First-principles data

Formula & Space group & System & Functional & Result \\
\hline
In$_{4}$GaAl$_{2}$P$_{7}$ & Imm2, #44 & neutral Al monovacancy (site 1 of 2), 28-atom supercell & DD-r²SCANH & computed energy gap between occupied and unoccupied states 0.000 eV \\
In$_{4}$HgTe$_{3}$ & P2/c, #13 & As replacing Te (site 2 of 3), 1-in-12 replacement & DFT-r2SCAN & a 7.614 angstrom; b-axis lattice constant 8.778 angstrom; c-axis length 7.508 angstrom; avg. dopant–NN distance (6 neighbors) 2.893 angstrom; relative change in volume per atom -1.458 % \\
Ta$_{3}$V$_{2}$CN$_{4}$ & P$\bar{6}$m2, #187 & Zr replacing Ta (site 1 of 2), 1-in-12 replacement & DFT-HSE06 & substitution energy E$_{sub}$ 0.62 eV \\
CaF2 & Fm-3m & - & DFT-HSE06 & CBM effective mass 0.56 m_e \\